Simulation summary

Calculations on a surface Hf atom (bonded to 5 O and F, and to O of the adsorbate; 3.9 Å below the adsorbate-free surface's top heavy atom; one of 2 alike) beside adsorbed atomic O on amorphous HfO2 with 6.7 F per nm² (coverage 0.84 per nm²) with HSE06 ΔSCF on r²SCAN+rVV10 geometries (remark: its lab check passed, but had no case like this; one small patch, and a learned potential made the glass; the surface is metastable, as it has a lower form; a bond of the surface opens; less sure for a transition metal in a compound) yield a hafnium 4f7/2 core-electron binding energy shift (ΔCEBE) from the same level in the substrate of 0.51 eV.